clean TiN(100) surface, Cl atom (bonded to Ti of the surface) of reacted ClF3 (split into Cl (on Ti) and 3 × F (on Ti)), coverage 0.86 × 10¹⁴ cm⁻²
functional: PBEsol ΔSCF on r²SCAN+rVV10 geometries
remark: not checked against measurements; other products may be lower
work-function-corrected Cl 2p3/2 binding energy shift vs. Cl with 3 bonded F neighbours in ClF$_3$ vapour (Φ of the adsorbate-free surface added): -11.76 eV

a-InGaZnO$_4$ at a low density of 5.53 g/cm³, H atom (neighbours In at 1.68 Å (which has 3 O); nearest O at 2.36 and 2.58 Å) at an O vacancy holding one H (charge 0; as H on metal; the missing O was bonded to 2 In and 1 Zn; nearest metals In at 1.9 Å, In at 2.3 Å, Zn at 2.4 Å, In at 3.2 Å and Zn at 3.3 Å)
functional: HSE06 on r²SCAN geometries
remark: not checked against measurements; a learned potential made the glass; this form is never the stable one in HSE06
A$_{iso}$(¹H): 62 MHz
principal ¹H hyperfine coupling constant of least magnitude: 60.6 MHz
second-strongest principal hyperfine coupling to the hydrogen-1 nucleus: 60.7 MHz
¹H hyperfine interaction along the principal axis of strongest coupling: 64.9 MHz

Cl-for-Mo substitution at the CSL interface of tetragonal MoSi$_2$(110) and TiN(111) (Ti-terminated), solute coverage 1 atom per 0.71 nm², 4:9 coincidence cell, 0.1° rotation, TiN strained 0.9% and 0.6%
functional: RPBE
remark: the same calculation in r2SCAN missed its lab check; an idealized interface, with no sites tried inside the TiN; the conductor would break within itself first
change in Griffith work of interfacial separation per solute atom (Rice-Wang, negative if embrittling), solute on the MoSi$_2$ fracture surface: -3.41 eV

rock-salt SnAs in Fm-3m, r2SCAN structure
functional: r²SCAN with spin–orbit coupling
ρλ at constant λ: 9.64 ×10⁻¹⁶ Ω m²

amorphous In-Ga-Zn oxide (In:Ga:Zn = 1:4:1), Ga atom (bonded to 5 O; to 4 O without the defect; 3.82 Å from the defect) at an O vacancy holding one H (charge -1; as H on metal; the missing O was bonded to 1 In and 2 Ga; nearest metals Ga at 1.4 Å, In at 1.9 Å, Ga at 2.1 Å, In at 3.4 Å and Ga at 3.5 Å)
functional: HSE06 on r²SCAN geometries
remark: such values missed their lab check; a learned potential made the glass; metals trap two of the electrons, and in HSE06 such forms are almost never as stable as charge +1; the sign means little, as η is near 1
quadrupole interaction constant C_Q of the ⁷¹Ga nucleus: -10.9 MHz

electron-induced loss of a singly charged oxygen cation from gas-phase SbO(OH)$_2$ leaving neutral Sb(OH)$_2$ and 2 free electrons
functional: PBE0-D3(BJ)//ωB97X-D3(BJ)
remark: not checked against measurements
thermochemical threshold E$_{th}$(0 K): 17.05 eV

N on O's site in amorphous Ga-Zn oxide (Ga:Zn = 1:5), at an O site originally bonded to Zn at 1.88 Å, Zn at 1.90 Å, Ga at 1.98 Å, Fermi level at the conduction band minimum, against ½N2 and ½O2
functional: HSE06
remark: a learned potential made the glass; not checked against measurements, and a related check on crystals missed; one site in one model; includes a lasting rearrangement of the glass
E^f (q = +1): 5.12 eV
E^f (q = -1): 3.90 eV

threefold-coordinated Si atom (O_3≡Si•) near the interface of SiO$_2$ on Si(001) (model 3), 3.6 Å into the amorphous SiO2 from interface 2, total charge 0, reaction: Si• + HCl → Si-Cl + H
functional: LC-ωPBE + transition-state theory with a kT/h prefactor
remark: one path at one site in one model; the released atom ends up bonded, not free; not checked against measurements
log10 of the ZPE-corrected forward rate constant in s⁻¹ at 125 °C: 7.0
log10 of the ZPE-corrected forward rate constant in s⁻¹ at 400 °C: 9.7

reaction SOCl(g) → SO(g) + Cl(g)
functional: PBE0-D3(BJ)//ωB97X-D3(BJ)
remark: not checked against measurements
bond dissociation energy D_0: 2.43 eV

splitting of an adsorbed H$_2$ molecule into 2 H adatoms on H-precovered Ru(0001), initial H coverage 7.9 nm⁻², surface cell area 1.02 nm²
functional: rev-vdW-DF2
remark: not checked against measurements
energy change of the surface reaction, each species adsorbed on its own: -0.66 eV

amorphous SiO2 with 4.1 OH per nm², reaction [C2H3O2]* + Ti(NMe2)4 → NMe2* + [C2H3O2]Ti(NMe2)3 (Ti(NMe2)4 = tetrakis(dimethylamido)titanium) at a full inhibitor layer of acetic acid (bound by AcOH + OH* → C2H3O2* + H2O; 3.4 per nm²), less one molecule per cell,, 1.45 nm² cell
functional: rev-vdW-DF2//r²SCAN+rVV10
remark: not checked against measurements; one patch of a glass that a learned potential made; the separated products may be too high; the slab has a lower form
overall reaction energy, separated reactants to separated products: -0.41 eV

one added water molecule (whole or as two hydroxyls) in amorphous In-Ga-Zn oxide (In:Ga:Zn = 2:3:1), at a site beside a void where it rests at charge 0 as two hydroxyls, with O bonded to Ga at 2.08 Å, In at 2.20 Å, In at 2.36 Å, and O bonded to In at 2.11 Å, In at 2.22 Å
functional: HISS
remark: a learned potential made the glass; not checked against measurements, and a related check on crystals missed; one site in one model
energy of the dissociated state (two OH groups) relative to the molecular state: -0.48 eV